Computed values

With PET-OMAD-S (machine-learned potential), we obtain for Hf3MoSi2 in Cmmm a shear modulus (Hill average) of 55.89 GPa, a Young's modulus (Hill average) of 149.2 GPa, a Poisson's ratio (Hill average) of 0.334, a longitudinal speed of sound in a polycrystal of 4.502 km/s, a transverse speed of sound in a polycrystal of 2.246 km/s and an elastic Debye temperature of 290.8 K.

With r²SCAN, we obtain for Au2InGaSe4 in I-4 a calculated band gap of 0.0 eV.

With r²SCAN, we obtain for CaC2N2S2 in C2/c a formation energy of -0.6 eV per atom.

Calculations on BaAl2Te4 in Cccm with PET-MAD-S 1.6+D3(BJ) (machine-learned potential) yield a lowest optical phonon at the zone centre (negative if imaginary) of 29.66 cm⁻¹, a mean lattice thermal conductivity at 300 K of 1.699 W/(m K) and a mean lattice thermal conductivity at 300 K with a single isotope of each element of 1.717 W/(m K).

With PBEsol, we obtain for Ga5PAs3Sb in Imm2 a formation energy of -0.3 eV per atom.

Calculations on ZnInNO in Pmc21 with TASK yield a calculated band gap of 0.8 eV.

Calculations on CaSF in C2/m with LDA (remark: doubtful) yield a hole mass (harmonic mean over directions) of 1.016 m_e.

Calculations on MgCd2Zn2S5 in Imm2 (under biaxial strain of +1% in the (001) plane) with HSE06 yield a lowest optical phonon at the zone centre (negative if imaginary) of 48.16 cm⁻¹.

With PBEsol, we obtain for CoCuNi2 in P2/m a bulk modulus of 217 GPa.

With PBEsol, we obtain for Cu2ZnPbSe4 in I-4 (4 GPa) a calculated band gap of 0.0 eV.

Calculations on AgCuSc2S4 in I-42m with r2SCAN+D3(BJ) yield a hole mass (harmonic mean over directions) of 1.278 m_e and a highest zone-centre vibration of the computed cell of 354.3 cm⁻¹.

Calculations on AuAlS2 in R-3m with PET-MAD-S 1.6 (machine-learned potential) (remark: without LO-TO splitting) yield a highest zone-center phonon of 482 cm⁻¹.